Computed values

SrNb2O4 (Pbcm) | DFT (r2SCAN) | compression modulus: 160 GPa
Bi3In3La2 (Pmmm, No. 47) | r2SCAN+rVV10 | compression modulus: 55 GPa
IrZrNd (Pnma, No. 62) | DFT (r2SCAN) | compression modulus: 96 GPa
Pd5TmSi (P4/mmm, No. 123) | DFT (r2SCAN) | compression modulus: 162 GPa
Al2CuLiTe4 (I-4, No. 82) | r2SCAN+rVV10 | compression modulus: 44 GPa
K3AuI6 (P21/c) | r2SCAN+rVV10 | compression modulus: 12 GPa
Hf7BaAsO16 (P1, No. 1) | DFT (r2SCAN) | compression modulus: 170 GPa
MAX-phase niobium gallium carbide | DFT (PBEsol) | compression modulus: 192 GPa
ZnHgMg2Se4 (I-42m, No. 121) | DFT (r2SCAN) | compression modulus: 53 GPa
Co4FeThSi3 (P4/mmm, No. 123) | DFT (r2SCAN) | compression modulus: 180 GPa
Nb4Ba3O12 (Im-3m, No. 229) | r2SCAN+rVV10 | compression modulus: 197 GPa
chalcopyrite CuTlS2 | r2SCAN+rVV10 | compression modulus: 68 GPa